Formula  Space group  Method  Superconducting temperature by anisotropic Eliashberg theory [K]
Ca2Rh3As  R-3m  anisotropic Eliashberg theory in PBEsol  0.5